First-principles data

## gaseous SnH(NH2)3⁺, doublet, cation of: triamidohydridotin
ωB97X-D3(BJ) results
largest N–Sn–N bond angle: 116 °